Simulation summary

| Formula | Space group | System | Functional | Remark | Result |
|---|---|---|---|---|---|
| amorphous Al2O3 with 7.2 OH per nm² | - | intact adsorbed trisilylamine, coverage 0.90 per nm² | r²SCAN on r²SCAN+rVV10 geometries | one small patch, and a learned potential made the glass; the surface is metastable, as it has a lower form | shift of the vacuum level by the adsorbate (relative to the adsorbate-free surface) 0.15 eV |
| Sn(N(CH3)2)3(SiH3) + SiH3N(CH3)2 product channel of the gas-phase Sn(N(CH3)2)4 + Si2H6 reaction | - | - | transition-state theory with Eckart tunneling on PW6B95-D3(BJ)//ωB97X-D3(BJ) | not checked against measurements | log10 of the rate constant in cm³ molecule⁻¹ s⁻¹ (100 °C, high-pressure limit) -25.8; log10 of the rate constant in cm³ molecule⁻¹ s⁻¹ (200 °C, high-pressure limit) -23.7; log10 of the rate constant in cm³ molecule⁻¹ s⁻¹ (300 °C, high-pressure limit) -22.3; log10 of the rate constant in cm³ molecule⁻¹ s⁻¹ (400 °C, high-pressure limit) -21.2 |
| HfZrO4 | Cmmm | K on Zr's site, in the growth that favours it most, with chemical potentials relative to the elements of -2.19 eV for K and -9.04 eV for Zr | r²SCAN with HSE06 band edges | the host itself is unstable; the chemical potentials are unsure; not checked against measurements | formation energy with Fermi level at valence band top (charge -1) 8.21 eV; formation energy with Fermi level at valence band top (charge -3) 9.73 eV; formation energy with Fermi level in mid gap 1.78 eV |
| Co-for-Cu substitution at the coincidence-site-lattice interface of θ-CuAl2(001) (Al-terminated) and α-quartz SiO2(0001) (O-terminated) | - | one solute atom per 1.08 nm², matched at 3:5 surface cells, rotated by 15°, SiO2 strained by 3.5% and -0.4% | RPBE | not checked against measurements; an idealized interface, with no sites tried inside the SiO2; the partner has distorted | segregation energy from a substitutional site in bulk CuAl2 (negative if bound) (most stable site) -0.43 eV |